Simulation summary

r2SCAN predicts that BaPtBi (space group No. 187) has a volume of 31 Å³ per atom. r²SCAN+rVV10 predicts that PbSnS2 (space group No. 160) has a hole mass in the heaviest direction of 0.14 mₑ, a holes' distance to the next band at their edge of 2.60 eV, an electrons' least distance to the next band, among the states near their edge of 1.34 eV, a holes' least distance to the next band, among the states near their edge of 2.49 eV and a greatest mass of either carrier in any direction of 0.21 mₑ. r2SCAN predicts that Li3Sc(BO3)2 (space group No. 149) has a theoretical least direct gap of 5.60 eV. r²SCAN, from the optical spectrum gives CsCl-type MgPd (space group Pm-3m) a plasma energy of the free electrons of 7.85 eV.